Calculated properties

## amorphous InGaZnO_x (In/Ga/Zn molar ratio 2/1/3), In atom (bonded to 6 O; 2.67 Å from the defect) at interstitial H (charge +1; as a hydroxyl; nearest metals Zn at 2.5 Å, In at 2.7 Å, In at 2.7 Å, In at 2.7 Å and Zn at 2.9 Å)
HSE06 on r2SCAN geometries results
remark: such values missed their lab check, which had only other elements; a learned potential made the glass; includes a lasting rearrangement of the glass
¹¹⁵In nuclear quadrupole coupling constant (C_Q): -399 MHz

## gaseous HfCl2(OH), name: dichloro(hydroxo)hafnium
CCSD(T)//ωB97X-D3(BJ) results
remark: not checked against measurements
vertical IE: 7.58 eV
first adiabatic ionization energy: 7.37 eV
EA (vertical): 1.05 eV
adiabatic electron affinity Eea: 1.17 eV
vertical detachment energy of the anion: 1.46 eV

## Si_3≡Si• centre near the interface of SiO2 on Si0.75Ge0.25(001) strained to Si, 0.8 Å into the Si0.75Ge0.25 from interface 2, total charge 0, reaction: Si-H → bare Si + H in a nearby bond
HISS results
remark: one path at one site in one model; more than one step, with one saddle converged; the products have a lower arrangement; the same calculation in HSE06 missed its lab check
reverse reaction barrier: 0.65 eV

## Cu2O(100) with 5.6 bridging OH per nm² (a model of copper's native oxide), reaction [C6H6N]* + Hf(NMe2)4 → NMe2* + [C6H6N]Hf(NMe2)3 (Hf(NMe2)4 = tetrakis(dimethylamido)hafnium) at a full inhibitor layer of aniline (bound by aniline + OH* → C6H6N* + H2O; 4.2 per nm²), less one molecule per cell,, 1.43 nm² cell
rev-vdW-DF2//r2SCAN+rVV10 results
remark: not checked against measurements; the separated products may be too high
energy of the separated products relative to the separated reactants: 1.19 eV

## defect pyrochlore CaTiO3, zero applied stress
GGA-PBEsol results
remark: not checked against measurements; the defect-pyrochlore cell's phonons weren't tested
total energy with respect to the perovskite phase: 1855.2 meV per formula unit

## B-niobium(V) oxide (space group C2/c), substitutional molybdenum on the niobium site
HSE06 hybrid DFT results
remark: a charge may not be stable
lowest thermodynamically stable charge state: -3 e

## one H2 molecule on free-standing graphene with a divacancy
r2SCAN+rVV10 results
remark: r2SCAN+rVV10 missed its lab check on the few such cases measured; the molecule can also react with the sheet
energy of the penetration transition state with respect to the free gas: 4.33 eV
physisorption energy E_phys (negative if exothermic): -0.051 eV
permeation barrier from the physisorbed state: 4.38 eV

## regular Si-N bond near the interface of nitrided SiO2 on 4H-SiC(11-20), 0.8 Å into the 4H-SiC from interface 1, total charge 0, reaction: Si-N + H2 → Si-H + H-N
r2SCAN+rVV10 results
remark: one path at one site in one model; not checked against measurements
energy change from the isolated neutral site and gaseous H2 to the initial state: 0.10 eV
saddle-point energy relative to the neutral site and H2 at infinite separation: 2.17 eV
FS energy referenced to the separated reactants, neutral site and gas-phase H2: 1.26 eV

## zinc-blende boron arsenide, magnesium at an interstitial site, in the most stable geometry along its diffusion pathway
HSE06 hybrid DFT results
remark: not checked against measurements
relaxation volume of the defect with charge +2, electron chemical potential at the VBM: 17.4 Å^3
defect relaxation volume in charge state +2 at EF = E_CBM: 15.2 Å^3

## an interstitial O2 molecule in amorphous In-Ga oxide (In:Ga = 1:2), mean over sites beside voids, Fermi level at the conduction band minimum, against O2 gas
HISS results
remark: a learned potential made the glass; not checked against measurements, and a related check on crystals missed; without dispersion
charged-state formation energy (q = 0): 1.41 eV
charged-state formation energy (q = -1): 0.04 eV
charged-state formation energy (q = -2): -1.02 eV

## solution-phase reaction HF + SiF2(OH)(OSiF3) → SiF4 + SiF2(OH)2 (solvent: water), purely implicit solvation in pure water, undissociated molecules at 1 M
DLPNO-CCSD(T)/CBS//B3LYP-D4 plus ωB97M-V/SMD solvation results
remark: checked against only a few measurements; the continuum hydrates HF too weakly
Gibbs free energy change for the reaction at 25 °C: -21.7 kJ mol⁻¹

## gaseous In(Me-amd), name: (N,N'-dimethylacetamidinato)indium
ωB97X-D3(BJ) results
shortest distance from the central indium atom to a ligand nitrogen atom: 2.312 Å
longest center-to-ligand In–N distance: 2.319 Å
θ_N-In-N: 58 °

## barium-doped Hf0.5Zr0.5O2, monoclinic P21/c polymorph, 6.25% cation-site substitution, 3.12% of O sites vacant as compensation, epitaxial constraint: polar phase (001), biaxial strain -2%, orientation of lowest energy for this phase, 1 SQS, Hf15Zr15Ba2O62
r2SCAN+rVV10 results
remark: not checked against measurements
average clamped static dielectric constant: 18.1
strain-clamped static relative permittivity normal to the film, longest cell axis out of plane and unique twofold axis in plane: 16.4
mean optical dielectric constant: 4.75
minimum principal value of the static relative permittivity tensor at fixed strain: 15.6
median principal value of the static relative permittivity tensor, constant strain: 19.2
greatest principal value of the static relative permittivity tensor at zero strain change: 19.6

## HZO (space group Cmmm), substitutional germanium on the hafnium site
r2SCAN meta-GGA results
net atomic charge of Ge from Bader analysis, defect charge state 0: 2.51 e
net atomic charge of Ge from Bader analysis, defect charge state -2: 1.44 e

## dried amorphous SiO2, with strained, exposed Si and 1.4 free OH per nm², butanethiol adsorbed, 1.45 nm² cell
ωB97M-V//r2SCAN+rVV10 results
remark: not checked against measurements; one patch of a glass that a learned potential made; the slab has a lower form
molecular adsorption energy, E(surface + molecule) − E(surface) − E(molecule): -1.17 eV

## ruthenium aluminide (space group Pm-3m), freestanding 0.75 nm (100) film, 5-atomic-layer slab, Al termination on both surfaces, ordered O overlayer adsorbed on the upper one at a coverage of 5.6 atoms/nm², 300 K, current ∥ [011]
RPBE on rescaled r2SCAN geometries results
remark: not checked against measurements
ballistic conductance per unit width for a Fermi level shift of -0.2 eV: 5.87 G₀/nm
ballistic conductance per unit width for a Fermi level shift of -0.1 eV: 5.94 G₀/nm
ballistic conductance per unit width for a Fermi level shift of +0.1 eV: 4.69 G₀/nm
ballistic conductance per unit width for a Fermi level shift of +0.2 eV: 4.03 G₀/nm